{"compound": "chromium gold selenide (Cr₂AuSe₄)", "space_group": "Fd3̄m, no. 227", "method": "N12", "density of states within about 0.4 eV of the Fermi level [states/eV per atom]": 0.389, "spin polarisation near the Fermi level [%]": 59.02, "largest spin moment on one atom [μB]": 2.688}